Computed values

## CoCl2, sheet, two layers, turned 180°, Cl over a deeper Cl
PBEsol results
E_vac − E_VBM: 5.7 eV

## WSeTe, two-dimensional structure, bilayer, 180° twist, Te on top of Se
rev-vdW-DF2 results
remark: doubtful
E_vac − E_VBM: 5.5 eV

## WS₂, two-dimensional structure, bilayer, 0° twist, S atop W
SCAN results
remark: doubtful
E_vac − E_VBM: 5.6 eV

## BiSbSe2Te, sheet, two layers, turned 180°, Se over Te
PBE+D3(BJ) results
E_vac − E_VBM: 5.3 eV

## CdI₂, two-dimensional structure
PBE+D3(BJ) results
E_vac − E_VBM: 6.3 eV

## InGaTe2, sheet
r2SCAN+D3(BJ) results
remark: doubtful
E_vac − E_VBM: 5.7 eV

## MoSTe, two-dimensional structure
HSE06 results
remark: doubtful
E_vac − E_VBM: 6.3 eV

## MoSSe, two-dimensional structure, double layer, 180° relative rotation, S facing a hollow of the other layer
rev-vdW-DF2 results
remark: doubtful
E_vac − E_VBM: 4.8 eV

## Zn₂PBr, two-dimensional structure, bilayer, 180° twist, Br on top of Zn
revPBE+D3(BJ) results
remark: doubtful
E_vac − E_VBM: 4.0 eV

## GeSb₂Se₄, two-dimensional structure
LDA results
remark: doubtful
E_vac − E_VBM: 5.8 eV

## WSSe, two-dimensional structure, bilayer, 0° twist, Se atop S
r2SCAN results
remark: doubtful
E_vac − E_VBM: 5.9 eV

## InS, two-dimensional structure
PBE+D3(BJ) results
E_vac − E_VBM: 6.4 eV

## InGaS₂, two-dimensional structure, bilayer, 180° twist, S on top of Ga
LDA results
remark: doubtful
E_vac − E_VBM: 5.8 eV

## ZrS₂, two-dimensional structure, bilayer, 0° twist, S atop Zr
PBE+D3(BJ) results
E_vac − E_VBM: 6.4 eV

## HgGeSe₂, two-dimensional structure
HSE06@PBE results
remark: doubtful
E_vac − E_VBM: 6.0 eV

## GaS, two-dimensional structure, bilayer, 0° twist, S atop S
r2SCAN+D3(BJ) results
E_vac − E_VBM: 6.4 eV

## PbCl2, sheet, two layers, turned 180°, Cl over Cl
LDA results
E_vac − E_VBM: 7.2 eV

## InTe, two-dimensional structure, double layer, 180° relative rotation, Te facing a hollow of the other layer
r2SCAN+D3(BJ) results
E_vac − E_VBM: 5.3 eV

## CdBr₂, two-dimensional structure
r2SCAN+D3(BJ) results
E_vac − E_VBM: 7.6 eV

## Bi₂Te₃, two-dimensional structure, bilayer, parallel stacking, Te above subsurface Te
HSE06@PBE results
E_vac − E_VBM: 5.1 eV

## GeC, two-dimensional structure, bilayer, 180° twist, C on top of Ge
HSE06 results
E_vac − E_VBM: 5.3 eV

## CdCl₂, two-dimensional structure, 180°-twisted bilayer, Cl-on-Cl stacking
r2SCAN+rVV10 results
E_vac − E_VBM: 8.4 eV

## Bi2S3, sheet, two layers, turned 180°, S over Bi
HSE06@PBE results
E_vac − E_VBM: 6.5 eV

## GeBiSbTe4, sheet
r2SCAN+rVV10 results
remark: doubtful
E_vac − E_VBM: 5.4 eV

## InGaSeTe, two-dimensional structure, double layer, 180° relative rotation, Te facing a hollow of the other layer
HSEsol results
remark: doubtful
E_vac − E_VBM: 6.0 eV

## BP, sheet, two layers, parallel, B over a hollow
r2SCAN+rVV10 results
remark: doubtful
E_vac − E_VBM: 5.2 eV

## In₂SeS, two-dimensional structure, double layer, 180° relative rotation, Se facing a hollow of the other layer
PBE+D3(BJ) results
remark: doubtful
E_vac − E_VBM: 6.0 eV

## Bi₂Se₃, two-dimensional structure, 180°-twisted bilayer, Se-on-Se stacking
PBE+D3 results
E_vac − E_VBM: 5.8 eV

## TiS₂, two-dimensional structure, 180°-twisted bilayer, S-on-S stacking
vdW-DF2 results
E_vac − E_VBM: 6.2 eV

## PbI₂, two-dimensional structure, 2L, θ = 180°, I aligned over a deeper I atom
PBE+D3(BJ) results
E_vac − E_VBM: 6.2 eV

## InGaO₂, two-dimensional structure, bilayer, 0° twist, O atop O
PBE results
remark: doubtful
E_vac − E_VBM: 7.4 eV

## GeBrI, two-dimensional structure, bilayer, 180° twist, I on top of Ge
LDA results
remark: doubtful
E_vac − E_VBM: 6.7 eV